Simulation summary

TASK run on W vacancy near the amorphous HfO2/monolayer WSe2 interface, 3.2 Å from interface 2 on the monolayer WSe2 side, 6-fold Se-coordinated site (remark: one site in one model; shallow levels aren't counted; the carrier is trapped on other atoms nearby; a broken-symmetry spin state) finished: equilibrium charge state at EF = E_VBM of monolayer WSe2 = 0.00 e, q_stable (EF = E_CBM of monolayer WSe2) = -3 e